DFT results

* vacuum-separated ZrO2 (001) slab containing 6 cation layers and constructed from the monoclinic structure (space group P21/c), 2×1 cell, bare, doped with 1 Ge for Zr per 54 Å² cell, dopants in the outermost cation layer: r2SCAN on r2SCAN+rVV10 geometries (remark: the same calculation in r2SCAN+rVV10 missed its lab check; the doped film is only metastable with the dopants in the middle) segregation energy from the film's middle (negative if favorable) -1.122 eV per Ge